Simulation summary

## WFePt2 in I4/mmm, (100) surface, 3.8 Å film
hybrid DFT (HSE06) results
remark: doubtful: it includes the strain energy of another functional's geometry
surface energy: 2.37 J/m²

## CoNi2Cu in I4/mmm, (100) surface, 3.5 Å film
DFT (PBEsol) results
surface energy: 2.35 J/m²

## WIrRh in P21/m, (010) surface, 4.3 Å film
HISS results
remark: doubtful: it includes the strain energy of another functional's geometry
surface energy: 2.80 J/m²

## monoclinic BaLa₅Sb₆ in C2/m, (010) surface, 13.9 Å film
DFT (PBEsol) results
remark: doubtful: this method may have relaxed the cell to another structure than the given one
surface energy: 0.98 J/m²